Computed values

Task: estimate the harmonic transition-state theory on r2SCAN+rVV10//rev-vdW-DF2 result for CH3CH2OH* dissociation to CH2CH2OH* + H* on CH2CHCHCH2/Ru(0001) with 2.0 CH2CHCHCH2 species/nm² (1.02 nm² cell) (remark: the same calculation in rev-vdW-DF2 missed its lab check on clean surfaces' barriers).
Answer: lg(k_fwd/s⁻¹) at 200 °C 5.4, lg(k_fwd/s⁻¹) at 300 °C 6.5, lg(k_fwd/s⁻¹) at 400 °C 7.4 and log10 kb (s⁻¹ per site, unit coverages) at 300 °C 4.4